With PBE, we obtain for the trigonal SnGe5 (11-20) surface in P3m1 (4.2 Å film with H-terminated surfaces) an electron affinity (EA) of 3.36 eV.

When Fe (Im-3m) is measured, the saturation moment per atom is 2.221 μB (0 K). Calculations on bcc Fe in Im-3m with PBEsol yield a magnetization M of 2.18 μB/atom.